First-principles data

formula & symmetry & case & functional & result \\
\hline
TiSn & P63mc & - & PBEsol & crystallographic density Dx 5.927 g/cm³; mean nearest-neighbor separation 2.699 angstrom; cell length a 4.468 angstrom; length of lattice vector c 10.80 angstrom; ⟨d⟩ from the Ti site to its 4 NNs 2.777 angstrom \\
ordered Hf0.5Ti0.5S2 & I-4m2, tetragonal & - & r2SCAN & cell volume per atom 22 Å^3/atom \\
AuTh & Cmcm, orthorhombic & -3% (001) biaxial strain & r2SCAN & cell volume per atom 25 Å^3/atom \\
Cr2ThSi2 & I4/mmm, tetragonal & - & PBEsol & magnetic moment 0.0 Bohr magnetons per atom \\
SnSi4 & Cm & - & SevenNet-0 (machine-learned potential) & E_form 0.1 eV atom⁻¹ \\
Sc4GeTe7 & P-3m1 & - & r2SCAN+rVV10 & CBM effective mass 0.66 m_0 \\
ordered InSe0.5S0.5 & P3m1, trigonal & P3m1-ordered, unlike-pair fraction 33% & PBE+D3(BJ) & cell volume per atom 28 Å^3/atom \\
ordered Si0.5Ge0.25Sn0.25 & P3m1, trigonal & +1.6% uniaxial strain parallel to [11-20] & PBEsol & computed E_gap 0.0 eV \\
Ga3FeY & P4/mmm, tetragonal & - & PBE & magnetic moment 0.1 Bohr magnetons per atom \\
HfSi3O8 & P3 & - & PBEsol & cell volume per atom 19 Å^3/atom \\
Al2Sr4PN & Amm2, orthorhombic & - & PBE & cell volume per atom 29 Å^3/atom \\
CuPt-ordered In2AsSb & R3m & - & PBE & E_form -0.2 eV atom⁻¹ \\
PdNiSi2 & P2_1, monoclinic & +1.5% (100) biaxial strain & PBEsol & cell volume per atom 13 Å^3/atom \\
NiCo2Fe & C2/m, monoclinic & +3% uniaxial strain parallel to [010] & r2SCAN+rVV10 & cell volume per atom 11 Å^3/atom \\
SnGeSb4Se8 & Cm & +1% uniaxial strain along [100] & PET-MAD-S 1.6 (machine-learned potential) & cell volume per atom 29 Å^3/atom \\
Ru12Mn4Re12Ti & I-43m, cubic & - & PBE & cell volume per atom 15 Å^3/atom \\